Computed values

With a mean-field microkinetic model on rev-vdW-DF2 (worse than guessing on published processes), we obtain for Ru thermal ALD on the Ru(0001) surface with Ru(acac)3 as the precursor and O3 as the co-reactant (doses: 10 Pa for 2 s then 100 Pa for 10 s, with 5 s purges, acac: acetylacetonate) (remark: this model missed its lab check; the model has no sink for the precursor's carbon, so any that stays limits growth; self-limited growth) a net Ru deposition per ALD cycle at 200 °C of 1.3 atoms/nm², a net Ru deposition per ALD cycle at 300 °C of 1.5 atoms/nm² and a net Ru deposition per ALD cycle at 400 °C of 1.5 atoms/nm².